Calculated properties

Within RPBE//rev-vdW-DF2, the reaction AlH(CH<sub>3</sub>)<sub>2</sub>Cl* + TaCl<sub>4</sub>* → Ta(CH<sub>3</sub>)Cl<sub>4</sub>* + AlH(CH<sub>3</sub>)Cl* on the Al-terminated Al<sub>3</sub>Ta(110) surface (remark: the program warned about an electronic state; the saddle is only one stage's, and another may be higher; the barrier may be too low, as DFT didn't follow the whole path; DFT didn't follow the whole path) is found to have an E<sub>a</sub> relative to separately adsorbed reactants of 2.51 eV. Within r2SCAN+rVV10//rev-vdW-DF2, the reaction Mo(CH3)I3* + H* → MoI3* + CH4* on Mo(110) (remark: the same calculation in rev-vdW-DF2 missed its lab check; the path may rise further; only an estimate, as no saddle converged) is found to have an E<sub>a</sub> relative to separately adsorbed reactants of 1.10 eV.